Simulation summary

According to HISS, a sheet of Cu2CrS4 (space group P-42m) (2 layers) has a calculated bandgap energy of 1.47 eV.

According to N12-SX, monoclinic MgSb2F8 (space group #12) has a calculated bandgap energy of 6.26 eV.